Within r²SCAN+D3(BJ)+SOC, Ga₂Li₂SeTe₃ [C2] is found to have a formation enthalpy of -0.8 eV/atom.
AlGa₂N₂P [Cm] was studied in DFT (PBEsol), where its polycrystalline transverse sound velocity equals 4.182 km/s and its θD^el equals 580.2 K.
BiLaRb₂S₄ [P2/m] was studied in PET-OMAD-S (machine-learned potential), where its GH equals 20.25 GPa, its E_Hill equals 51.60 GPa, its maximum phonon frequency at Γ (simulation cell) equals 225.4 cm-1, its isotropic Poisson ratio (VRH) equals 0.274, its longitudinal sound velocity vl (polycrystalline) equals 3.738 km/s and its polycrystalline transverse sound velocity equals 2.086 km/s.
Within r2SCAN meta-GGA, Mg₂Rb₂AsSb [P4mm] is found to have a hole effective mass mh* harmonically averaged over directions of 0.563 m₀.
Within r2SCAN meta-GGA, AgSbS [C2/m] (at 4.5 GPa) is found to have an atomic volume of 22 Å^3/atom.
Within r2SCAN meta-GGA, Cd₂Mg₂S₃Se [R3m] (remark: without LO-TO splitting) is found to have a highest-frequency Γ mode without LO–TO splitting of 375 cm-1.
Within r2SCAN meta-GGA, AlCuPd₂ [Fmmm] is found to have a cell parameter a of 5.696 Å, a b lattice parameter of 5.702 Å, a c lattice constant of 6.685 Å, a ρ of 9.279 g/cm^3, a mean nearest-neighbor separation of 2.618 Å and an average nearest-neighbor distance around Cu (CN = 12) of 2.695 Å.
SnPdLa [P-6m2] was studied in MACE-MPA-0 (machine-learned potential), where its formation enthalpy equals -0.9 eV/atom.